Calculated properties

We ran DFT-r2SCAN on the (100) surface of Rb2VCl3F [Immm] (4.2 Å film) (remark: not the ground state) and found that its surface energy γ is 0.32 J m⁻².

When a BiMnS₂Br(100) slab [C2/m] (12.5 Å film) is calculated with r2SCAN+rVV10 (remark: not the ground state; doubtful: it includes the strain energy of another functional's geometry), the surface energy γ is 0.53 J m⁻².

We ran DFT-HSE06 on a CrTa₈(110) slab [I4/mmm] (6.9 Å film) (remark: doubtful: it includes the strain energy of another functional's geometry) and found that its surface energy γ is 2.60 J m⁻².

We ran DFT-r2SCAN on an InIr₂O₆(112̄0) slab [P3̄1m] (10.2 Å film) (remark: doubtful: the cells may differ in a second way, such as a distortion that only some of them made, so their differences needn't come from the stated change) and found that its surface energy γ is 1.57 J m⁻².

We ran DFT-PBEsol on a palladium silicide(100) slab [P4/nmm] (7.4 Å film) and found that its surface energy γ is 1.51 J m⁻².

We ran DFT-PBEsol on a Mg₂SeTe(110) slab [I4̄2d] (17.5 Å film) and found that its surface energy γ is 0.43 J m⁻².

When a Ru₂MoNb₃(010) slab [Cmmm] (13.4 Å film) is calculated with HISS (remark: doubtful: it includes the strain energy of another functional's geometry), the surface energy γ is 2.68 J m⁻².

When an AlPtCa(100) slab [P4/nmm] (4.2 Å film) is calculated with AM05 (remark: doubtful: it includes the strain energy of another functional's geometry), the surface energy γ is 1.15 J m⁻².